Simulation summary

polar orthorhombic (Pca21) ZrO2 with Ba on 3.12% of the cation sites and compensating vacancies on 1.56% of the O sites ((111) film at -2% biaxial strain, one quasi-random Zr31BaO63 cell) was studied in r2SCAN+rVV10 (remark: not checked against measurements), where its unit-cell edge length a equals 5.245 Å, its lattice constant b equals 5.025 Å and its unit-cell dimension along the c axis equals 5.070 Å.
Within transition-state theory on ωB97M-V//r2SCAN+rVV10 with a CCSD(T) cluster correction, the reaction Cl* + H* → HCl(g) (recombinative desorption; both atoms leave one Ge atom) with both atoms from the first of two neighbouring top atoms that aren't dimerised (GeH-Cl and GeH-H) on otherwise H-covered Ge(001)-2×1 under −1.5% in-plane strain (lateral cell area of 2.48 nm²) (remark: r2SCAN+rVV10 missed its lab check on barriers) is found to have a log10 of the rate constant in s⁻¹ at 300 °C of -4.6, a log10 of the rate constant in s⁻¹ at 400 °C of -1.8 and a log10 of the rate constant in s⁻¹ at 500 °C of 0.2.
Within hybrid DFT (HSE06), an interstitial oxygen atom in 4H-silicon carbide (4H polytype, charge +1, spin 1/2, about Cs symmetry, nucleus: Si with 1 O at 1.76 Å and 3 C at 1.83 to 1.86 Å, 2.55 Å from the atom with the most spin, mean of 2 alike) is found to have a ∫(ρ↑ − ρ↓) dV over the atom's Voronoi cell of 0.008 electrons, a s-orbital spin population in the atom's PAW sphere of 0.003 electrons, an integrated p spin density inside the atomic PAW sphere of 0.002 electrons and an integrated d spin density inside the atomic PAW sphere of 0.004 electrons.
Within DFT (r2SCAN), a pair of substitutional titanium atoms on the Cu sublattice of copper [Fm-3m] (cell with 108 lattice sites, actual separation 4.40 Å, nominal site separation 4.37 Å, 2 mutual host neighbours) is found to have a local magnetic moment on Ti of 0.00 μ_B.
The reaction ZrCl3* + F* + HCl(g) → ZrCl4* + HF(g) at a top Zr atom (originally bonded to already come out onto the surface, 6.4 Å from its site, and has 6 F) on fluorine-terminated m-ZrO2(-111) with a F surface density of 18.0 nm⁻² (rebuilt surface structure, A_cell = 1.33 nm²) was studied in HSE06-D3(BJ)//r2SCAN+rVV10 (remark: not checked against measurements; a state may be metastable; the surface has many rebuilt forms, and lower ones may exist; the surface is metastable, as it has a lower form), where its ligand-uptake reaction energy equals 0.36 eV.
AlN in the NaCl (B1) structure containing 25% zinc and 25% zirconium on the metal sites (zero external stress, random alloy modelled by one Al24Zn12Zr12N48 SQS) was studied in DFT (r2SCAN) (remark: not checked against measurements), where its unit-cell edge length a equals 4.302 Å.
Within DD-r2SCAN + one-dimensional multiphonon theory with HSE06 coupling, lanthanum-site zinc in A-lanthana (total spin moment of 1 μB in the 0 charge state and 0 μB in the -1 charge state) (remark: the same atoms are lower as another defect; the host also self-traps holes; from an extrapolated curve; near or past the s-wave limit, so it only shows fast capture; such values missed their lab check badly, and real capture can be far faster) is found to have a hole-capture cross section of the -1 charge state at 300 K, direct multiphonon process of 4.1e-14 cm².
Within HSE06-D3(BJ)//r2SCAN+rVV10, the reaction O-H* + HfCl4 → O-HfCl3* + HCl at a full inhibitor layer of (dimethylamino)trimethylsilane (bound by SiMe3(NMe2) + H* → SiC3H9* + C2H7N; 3.4 per nm²) on amorphous InGaZnO4 surface with an OH density of 6.9 nm⁻² (slab cell with a surface area of 1.16 nm²) (remark: not checked against measurements; a product has no bond to the surface, and might desorb; a surface atom is drawn up, over an unknown barrier; one patch of a glass that a learned potential made; the slab has a lower form) is found to have a ΔE, separated reactants → separated products of 0.90 eV.
an isolated pair of neutral Zn and I atoms (lowest electronic state found, relative to the separate atoms) was studied in scalar-relativistic r2SCAN (remark: not checked against measurements), where its pair potential V(r) at r = 0.7 Å equals 752.0 eV, its pair potential V(r) at r = 0.8 Å equals 456.6 eV, its pair potential V(r) at r = 0.9 Å equals 277.2 eV, its pair potential V(r) at r = 1 Å equals 170.2 eV, its pair potential V(r) at r = 1.1 Å equals 106.7 eV and its pair potential V(r) at r = 1.2 Å equals 68.24 eV.
An aluminum vacancy defect in Al3Ir [P63/mmc] (crystallographic Al site with multiplicity 2 and Wyckoff letter b) was studied in r2SCAN + defect scattering theory (remark: not checked against measurements; the lattice has imaginary phonons in one or more functionals; may not be converged with the cell's size), where its orientationally averaged specific residual resistivity (dilute limit) equals 19.9 μΩ cm per at.%, its residual resistivity increase per at.% of defects along [100], dilute limit equals 17.8 μΩ cm per at.% and its dilute-limit defect resistivity per at.% for current along c equals 23.9 μΩ cm per at.%.
HBr adsorbed on bare MgO(100) (coverage 0.71 per nm², intact) was studied in r2SCAN+rVV10 (remark: not checked against measurements; at best metastable, as a reacted form is lower in r2SCAN+rVV10), where its adsorption energy E_ads (negative = exothermic) equals -0.28 eV.
the aqueous conversion of [Cu(C2H3O2)(H2O)] (linear, singlet, ligand bound by 1 carboxyl O) to [Cu(C2H3O2)(H2O)2] (trigonal planar, singlet, ligand bound by 1 carboxyl O) (balanced by liquid water; ligand, in any protonation state: acetate) was studied in ωB97M-V/SMD//B3LYP-D4 with 12 explicit outer waters and a learned potential's vibrations (remark: not checked against measurements; unsure by about 10 kJ/mol), where its Gibbs energy change under standard-state conditions at 25 °C equals 11.0 kJ mol⁻¹.
Within r2SCAN-D4//ωB97X-D3(BJ), the gas-phase ion-pair formation e⁻ + B(OMe)3 → B(OMe)2⁺ + OCH3⁻ + e⁻ (remark: not checked against measurements) is found to have a thermodynamic threshold energy at 0 K of 10.20 eV.
Silicon-site hafnium adjacent to a silicon vacancy defect in quartz (silica) [P3221] (charge 0, atom: O with 1 Si at 1.60 Å and 1 Hf at 2.05 Å, 1.7 Å from the defect) was studied in DFT (r2SCAN), where its ground-state q_Bader(O) equals -1.48 e and its Δq_Bader(O) relative to the pristine bulk equals 0.14 e.
MoH2Cp2 adsorbed on Mo(110) precovered with 11.4 O per nm² (lateral cell area: 1.75 nm²) was studied in rev-vdW-DF2 (remark: this method missed its lab check on clean surfaces; an adsorbed state may be short-lived; it may split as it lands; the layer has a lower arrangement that the search missed; it binds differently on the clean surface), where its ΔE_ads relative to the clean surface (positive = weaker adsorption) equals 0.99 eV.
wurtzite Al0.75Sc0.25N doped with 8.33% La on the cation sites ((0001) thin film, in-plane biaxial strain +2%, one Al32Sc12La4N48 quasirandom supercell, homogeneous ferroelectric switching along the path through the planar h-BN-like configuration) was studied in DFT (LDA) (remark: the same calculation in r2SCAN+rVV10 missed its lab check; real films switch at far lower fields), where its intrinsic E_c from the steepest slope of the path (forward) equals 18.6 MV/cm and its intrinsic switching field from the maximum slope of the energy path, backward equals 17.1 MV/cm.